DFT results

ωB97M-V/SMD//B3LYP-D4 predicts that the aqueous cleavage of the Si-H bond of Si(SiH3)(NH2)(OH)-H (a cluster model of silicon with nitrogen) by HF2⁻ (3 additional explicit H₂O, etchant at 1 mol L⁻¹, associative reaction path) (remark: this method missed its lab check; probably overstates the barrier, as another protonated group would leave first) has a Gibbs energy barrier at 25 °C (largest rise from the reactants or any minimum reached first) of 74.2 kJ/mol, a log10 of the Eyring rate per bond in s⁻¹ (25 °C, 1 mol/L of etchant) of -0.2 and a log10 of the second-order Eyring rate constant per bond in L mol⁻¹ s⁻¹ (25 °C, dilute limit) of 4.4.
ωB97M-V/C-PCM//B3LYP-D4 gives wet-chemical scission of the zirconium silicate model compound Zr(OH)3–OSi(OH)3 at its Zr–O bond by aqueous H2O2 along a pathway that conserves the O–O bond (3 added explicit waters, c(etchant) = 1 mol/L, via initial addition of the new group to the metal) (remark: this method missed its lab check; the metal has fewer neighbors than in many solids, so may react far more easily than its film; the metal may hold too few waters; ωB97M-V's barriers on metals are below measured ones; forms with a further bridge, which can be much lower, were left out) a Gibbs energy barrier at 25 °C (largest rise from the reactants or any minimum reached first) of 57.6 kJ/mol and a log10 of the Eyring rate per bond in s⁻¹ (25 °C, 1 mol/L of etchant) of 2.7.
ωB97M-V/SMD//B3LYP-D4 predicts that the wet-etch reaction in which HCl in water breaks the Si-Si bond of silicon modeled as a SiH(SiH3)2-SiH3 cluster (direct reaction with 1 M pre-associated etchant without forming an adduct, 3 extra explicit solvent waters) (remark: this method missed its lab check) has a Gibbs energy barrier at 25 °C (largest rise from the reactants or any minimum reached first) of 138.6 kJ/mol and a log10 of the Eyring rate per bond in s⁻¹ (25 °C, 1 mol/L of preassociated etchant) of -11.5.
ωB97M-V/SMD//B3LYP-D4 gives H3O⁺-mediated Si–O bond hydrolysis in Si(OSiH3)(CH3)2–OSiH3 (low-k SiCOH cluster model) in aqueous solution (3 additional explicit H₂O, etchant at 1 mol L⁻¹, associative reaction path) (remark: this method missed its lab check; probably too high, as the hydronium must stay beside the bond) a Gibbs energy barrier at 25 °C (largest rise from the reactants or any minimum reached first) of 87.3 kJ/mol, a log10 of the Eyring rate per bond in s⁻¹ (25 °C, 1 mol/L of etchant) of -2.5 and a log10 of the second-order Eyring rate constant per bond in L mol⁻¹ s⁻¹ (25 °C, dilute limit) of -2.5.
ωB97M-V/SMD//B3LYP-D4 predicts that Si-Si bond scission (Si cluster model: SiH2(SiH3)-SiH3, etchant: 2 × HF, solvent: water) (direct reaction with 1 M pre-associated etchant without forming an adduct, 3 extra explicit solvent waters) (remark: this method missed its lab check) has a Gibbs energy barrier at 25 °C (largest rise from the reactants or any minimum reached first) of 121.7 kJ/mol and a log10 of the Eyring rate per bond in s⁻¹ (25 °C, 1 mol/L of preassociated etchant) of -8.5.
LC-ωPBE-D3(BJ)/SMD//B3LYP-D4 predicts that the aqueous cleavage of the Si-C bond of Si(OH)3-CH3 (a cluster model of a low-k organosilicate) by HF2⁻ (3 further explicit waters, etchant at 1 mol/L, an alternative to the lowest path found, associative path) (remark: this method missed its lab check) has a Gibbs energy barrier at 25 °C (largest rise from the reactants or any minimum reached first) of 166.4 kJ/mol.
r2SCAN-D4/SMD//B3LYP-D4 predicts that the aqueous cleavage of the Si-O bond of Si(OSiH3)2(OH)-OSiH3 (a cluster model of SiO2) by HF with acetic acid (3 further explicit waters, etchant at 1 mol/L, its parts already together, an alternative to the lowest path found, associative path) (remark: this method missed its lab check) has a Gibbs energy barrier at 25 °C (largest rise from the reactants or any minimum reached first) of 42.5 kJ/mol.
PBE0-D3(BJ)/SMD//B3LYP-D4 gives Ge–H bond oxidation in Ge(GeH3)2F-H (Ge cluster model) by aqueous HO2⁻ (with 3 extra water molecules treated explicitly, 1 mol L⁻¹ etchant, oxidation via a multistep mechanism) (remark: this method missed its lab check; ωB97M-V's barriers for Ge and SiGe are far above those from measured etch rates) a Gibbs energy barrier at 25 °C (largest rise from the reactants or any minimum reached first) of 96.5 kJ/mol and a log10 of the Eyring rate per bond in s⁻¹ (25 °C, 1 mol/L of etchant) of -4.1.
ωB97M-V/C-PCM//B3LYP-D4 predicts that OH⁻-induced cleavage in water of the Si–Ge bond in a Si(OSiH3)(GeH3)2-GeH3 cluster representing SiGe below its native oxide layer (3 additional explicit H₂O, etchant at 1 mol L⁻¹, associative reaction path) (remark: this method missed its lab check; rough, as its top isn't a saddle; ωB97M-V's barriers for Ge and SiGe are far above those from measured etch rates) has a Gibbs energy barrier at 25 °C (largest rise from the reactants or any minimum reached first) of 44.8 kJ/mol and a log10 of the Eyring rate per bond in s⁻¹ (25 °C, 1 mol/L of etchant) of 4.9.
r2SCAN-D4/SMD//B3LYP-D4 gives the aqueous cleavage of the Si-O bond of Si(OSiH3)2(OCH3)-OSiH3 (a cluster model of SiO2) by OH⁻ (3 further explicit waters, etchant at 1 mol/L, associative path) (remark: this method missed its lab check) a Gibbs energy barrier at 25 °C (largest rise from the reactants or any minimum reached first) of 50.9 kJ/mol and a log10 of the Eyring rate per bond in s⁻¹ (25 °C, 1 mol/L of etchant) of 3.9.
r2SCAN-D4/SMD//B3LYP-D4 gives the aqueous cleavage of the Hf-O bond of Hf(OH)3-OAl(OH)2(H2O) (a cluster model of doped or mixed HfO2) by acid hydrolysis with H3O⁺ (hydrolysis in 1 M etchant with 3 extra explicit solvent waters) (remark: this method missed its lab check; the metal has fewer neighbors than in many solids, so may react far more easily than its film; the metal may hold too few waters; ωB97M-V's barriers on metals are below measured ones; forms with a further bridge, which can be much lower, were left out) a Gibbs energy barrier at 25 °C (largest rise from the reactants or any minimum reached first) of 42.7 kJ/mol and a log10 of the Eyring rate per bond in s⁻¹ (25 °C, 1 mol/L of etchant) of 5.3.
DLPNO-CCSD(T)/CBS//B3LYP-D4 plus ωB97M-V/SMD solvation predicts that the aqueous cleavage of the Si-Br bond of Si(SiH3)3-Br (a cluster model of silicon after a halogen's etch) by F⁻ (3 further explicit waters, etchant at 1 mol/L, associative path) (remark: this method missed its lab check; rough, as its top isn't a saddle) has a Gibbs energy barrier at 25 °C (largest rise from the reactants or any minimum reached first) of 60.4 kJ/mol and a log10 of the Eyring rate per bond in s⁻¹ (25 °C, 1 mol/L of etchant) of 2.2.
r2SCAN-D4/SMD//B3LYP-D4 gives the aqueous oxidation of the Si-H bond of Si(OSiH3)(SiH3)(OH)-H (a cluster model of silicon with oxygen) by peracetic acid (with 3 extra water molecules treated explicitly, 1 mol L⁻¹ etchant, oxidation via a multistep mechanism) (remark: this method missed its lab check) a Gibbs energy barrier at 25 °C (largest rise from the reactants or any minimum reached first) of 49.2 kJ/mol and a log10 of the Eyring rate per bond in s⁻¹ (25 °C, 1 mol/L of etchant) of 4.2.
ωB97M-V/C-PCM//B3LYP-D4 gives H3PO4-induced splitting of Sc(OH)2(H2O)-NHSc(OH)2(H2O) (ScN model cluster) at its Sc–N bond under aqueous conditions (3 added explicit waters, c(etchant) = 1 mol/L, via initial addition of the new group to the metal) (remark: this method missed its lab check; rough, as its top isn't a saddle; the metal has fewer neighbors than in many solids, so may react far more easily than its film; the metal may hold too few waters; ωB97M-V's barriers on metals are below measured ones; forms with a further bridge, which can be much lower, were left out) a Gibbs energy barrier at 25 °C (largest rise from the reactants or any minimum reached first) of 62.5 kJ/mol and a log10 of the Eyring rate per bond in s⁻¹ (25 °C, 1 mol/L of etchant) of 1.8.
ωB97M-V/C-PCM//B3LYP-D4 predicts that the NH3-aided reaction of Si(NHSiH3)2(OH)-NHSiH3 (SiN cluster model) with liquid water to break the Si-N bond (3 additional explicit water molecules, 1 M etchant, associative pathway, not the lowest path found) (remark: this method missed its lab check; ωB97M-V's Si-N barriers are far below those from measured etch rates) has a Gibbs energy barrier at 25 °C (largest rise from the reactants or any minimum reached first) of 77.6 kJ/mol.
ωB97M-V/C-PCM//B3LYP-D4 gives the wet-etch step in which aqueous OH⁻ breaks the Si-N bond of the SiCN cluster model Si(CH3)(OH)2-NHSiH3 (3 additional explicit H₂O, etchant at 1 mol L⁻¹, associative reaction path) (remark: this method missed its lab check; ωB97M-V's Si-N barriers are far below those from measured etch rates) a Gibbs energy barrier at 25 °C (largest rise from the reactants or any minimum reached first) of 67.7 kJ/mol and a log10 of the Eyring rate per bond in s⁻¹ (25 °C, 1 mol/L of etchant) of 0.9.
ωB97M-V/C-PCM//B3LYP-D4 predicts that the Si–C cleavage reaction Si(OSiH3)3–CH3 + F⁻ + NH4⁺ in water (cluster model of low-k OSG) (reactants plus 3 explicit H2O, preformed etchant complex conc. 1 M, associative mechanism, alt. to lowest path found) (remark: this method missed its lab check) has a Gibbs energy barrier at 25 °C (largest rise from the reactants or any minimum reached first) of 184.7 kJ/mol.
r2SCAN-D4/SMD//B3LYP-D4 predicts that the aqueous cleavage of the Si-B bond of SiH2(OH)-BH3⁻ (a cluster model of boron-doped silicon) by water (3 further explicit waters, in pure water, direct path with no adduct) (remark: this method missed its lab check) has a Gibbs energy barrier at 25 °C (largest rise from the reactants or any minimum reached first) of 118.2 kJ/mol and a log10 of the Eyring rate per bond in s⁻¹ (25 °C, in pure water) of -7.9.
ωB97M-V/SMD//B3LYP-D4 predicts that aq. H2O2 oxidation of Si(OH)3-SnH3 (Si-Sn bond, SiGeSn cluster model) (with 3 extra water molecules treated explicitly, 1 mol L⁻¹ etchant, oxidation via a multistep mechanism) (remark: this method missed its lab check) has a Gibbs energy barrier at 25 °C (largest rise from the reactants or any minimum reached first) of 70.3 kJ/mol, a log10 of the Eyring rate per bond in s⁻¹ (25 °C, 1 mol/L of etchant) of 0.5 and a log10 of the second-order Eyring rate constant per bond in L mol⁻¹ s⁻¹ (25 °C, dilute limit) of 0.5.
LC-ωPBE-D3(BJ)/SMD//B3LYP-D4 predicts that the aqueous cleavage of the Si-O bond of Si(CH3)3-OSi(OH)3 (a cluster model of a silylated oxide or low-k film) by HF (3 further explicit waters, etchant at 1 mol/L, associative path) (remark: this method missed its lab check) has a Gibbs energy barrier at 25 °C (largest rise from the reactants or any minimum reached first) of 119.9 kJ/mol and a log10 of the Eyring rate per bond in s⁻¹ (25 °C, 1 mol/L of etchant) of -8.2.
ωB97M-V/SMD//B3LYP-D4 predicts that the aqueous cleavage of the Ge-O bond of GeCl(OH)2-OGeH3 (a cluster model of GeO2) by HF with H3O⁺ (3 further explicit waters, etchant at 1 mol/L, its parts already together, associative path) (remark: this method missed its lab check) has a Gibbs energy barrier at 25 °C (largest rise from the reactants or any minimum reached first) of 37.6 kJ/mol and a log10 of the Eyring rate per bond in s⁻¹ (25 °C, 1 mol/L of preassociated etchant) of 6.2.
r2SCAN-D4/SMD//B3LYP-D4 predicts that the aqueous oxidation of the Ge-Si bond of Ge(SiH3)(OH)2-SiH3 (a cluster model of SiGe) by H2O2 with HF (3 further explicit waters, etchant at 1 mol/L, its parts already together, multistep oxidation) (remark: this method missed its lab check; ωB97M-V's barriers for Ge and SiGe are far above those from measured etch rates) has a Gibbs energy barrier at 25 °C (largest rise from the reactants or any minimum reached first) of 51.0 kJ/mol and a log10 of the Eyring rate per bond in s⁻¹ (25 °C, 1 mol/L of preassociated etchant) of 3.9.
PBE0-D3(BJ)/SMD//B3LYP-D4 predicts that the aqueous cleavage of the Ga-O bond of Ga(OH)2(H2O)-OGa(OH)2(H2O) (a cluster model of Ga2O3) by oxalic acid (3 further explicit waters, etchant at 1 mol/L, an alternative to the lowest path found, a path on which the metal first binds the new group) (remark: this method missed its lab check; rough, as a constrained structure stands in for a saddle; the metal has fewer neighbors than in many solids, so may react far more easily than its film; the metal may hold too few waters; ωB97M-V's barriers on metals are below measured ones; forms with a further bridge, which can be much lower, were left out) has a Gibbs energy barrier at 25 °C (largest rise from the reactants or any minimum reached first) of 54.3 kJ/mol.
ωB97M-V/SMD//B3LYP-D4 gives Si–O bond cleavage in the silicon cluster model Si(SiH3)3-OH by H3PO4 in aqueous solution (microsolvated by 3 additional H2O, c(etchant) = 1 mol/L, direct path without an adduct) (remark: this method missed its lab check) a Gibbs energy barrier at 25 °C (largest rise from the reactants or any minimum reached first) of 57.4 kJ/mol, a log10 of the Eyring rate per bond in s⁻¹ (25 °C, 1 mol/L of etchant) of 2.7 and a log10 of the second-order Eyring rate constant per bond in L mol⁻¹ s⁻¹ (25 °C, dilute limit) of 2.7.
ωB97M-V/C-PCM//B3LYP-D4 predicts that hydrolytic Si–N scission by liquid H2O in a Si(NH2)2(OH)-NH2 cluster representing silicon nitride (extra explicit H2O: 3, medium: pure water, path: associative, not the lowest found) (remark: this method missed its lab check; ωB97M-V's Si-N barriers are far below those from measured etch rates) has a Gibbs energy barrier at 25 °C (largest rise from the reactants or any minimum reached first) of 71.8 kJ/mol.
PBE0-D3(BJ)/SMD//B3LYP-D4 predicts that the Si–O bond-breaking reaction of the OH⁻ anion with the tin silicate cluster Si(OH)3-OSn(OH)3 in water (3 additional explicit water molecules, 1 M etchant, associative pathway, not the lowest path found) (remark: this method missed its lab check; the metal has fewer neighbors than in many solids, so may react far more easily than its film; the metal may hold too few waters; forms with a further bridge, which can be much lower, were left out) has a Gibbs energy barrier at 25 °C (largest rise from the reactants or any minimum reached first) of 104.0 kJ/mol.
r2SCAN-D4/SMD//B3LYP-D4 gives the wet-etch step in which aqueous OH⁻ breaks the W-O bond of the WO3 cluster model WO2(OH)-OWO2OH (hydrolysis in 1 M etchant with 3 extra explicit solvent waters) (remark: this method missed its lab check; the metal has fewer neighbors than in many solids, so may react far more easily than its film; the metal may hold too few waters; ωB97M-V's barriers on metals are below measured ones; forms with a further bridge, which can be much lower, were left out) a Gibbs energy barrier at 25 °C (largest rise from the reactants or any minimum reached first) of 36.9 kJ/mol and a log10 of the Eyring rate per bond in s⁻¹ (25 °C, 1 mol/L of etchant) of 6.3.
ωB97M-V/C-PCM//B3LYP-D4 predicts that HF-induced splitting of Ga(OH)2(H2O)-OGa(OH)2(H2O) (Ga2O3 model cluster) at its Ga–O bond with H3O⁺ as co-reactant under aqueous conditions (1 M pre-complexed etchant, +3 explicit H2O, new metal-ligand bond forms first) (remark: this method missed its lab check; the metal has fewer neighbors than in many solids, so may react far more easily than its film; the metal may hold too few waters; ωB97M-V's barriers on metals are below measured ones; forms with a further bridge, which can be much lower, were left out) has a Gibbs energy barrier at 25 °C (largest rise from the reactants or any minimum reached first) of 60.8 kJ/mol and a log10 of the Eyring rate per bond in s⁻¹ (25 °C, 1 mol/L of preassociated etchant) of 2.1.
PBE0-D3(BJ)/SMD//B3LYP-D4 gives hydrolytic Si–N scission by liquid H2O in a Si(NH2)2F-NHSiH3 cluster representing silicon nitride (microsolvated by 2 additional waters, in pure water, associative channel) (remark: this method missed its lab check; ωB97M-V's Si-N barriers are far below those from measured etch rates) a Gibbs energy barrier at 25 °C (largest rise from the reactants or any minimum reached first) of 59.1 kJ/mol and a log10 of the Eyring rate per bond in s⁻¹ (25 °C, in pure water) of 2.4.
PBE0-D3(BJ)/SMD//B3LYP-D4 gives the aqueous oxidation of the Si-H bond of Si(OH)3-H by peracetic acid (3 further explicit waters, etchant at 1 mol/L, an alternative to the lowest path found, multistep oxidation) (remark: this method missed its lab check) a Gibbs energy barrier at 25 °C (largest rise from the reactants or any minimum reached first) of 82.0 kJ/mol.
r2SCAN-D4/SMD//B3LYP-D4 gives the cleavage of the Si–H bond in the silicon cluster model Si(SiH3)3–H by HF in aqueous solution (microsolvated by 3 additional H2O, c(etchant) = 1 mol/L, direct path without an adduct) (remark: this method missed its lab check) a Gibbs energy barrier at 25 °C (largest rise from the reactants or any minimum reached first) of 97.0 kJ/mol and a log10 of the Eyring rate per bond in s⁻¹ (25 °C, 1 mol/L of etchant) of -4.2.
LC-ωPBE-D3(BJ)/SMD//B3LYP-D4 predicts that wet-chemical scission of the yttrium silicate model compound Y(OH)2(H2O)–OSi(OH)3 at its Y–O bond by aqueous H2O2 along a pathway that conserves the O–O bond (3 added explicit waters, c(etchant) = 1 mol/L, via initial addition of the new group to the metal) (remark: this method missed its lab check; the metal has fewer neighbors than in many solids, so may react far more easily than its film; the metal may hold too few waters; ωB97M-V's barriers on metals are below measured ones; forms with a further bridge, which can be much lower, were left out) has a Gibbs energy barrier at 25 °C (largest rise from the reactants or any minimum reached first, even off the path) of 49.7 kJ/mol and a log10 of the Eyring rate per bond in s⁻¹ (25 °C, 1 mol/L of etchant) of 4.1.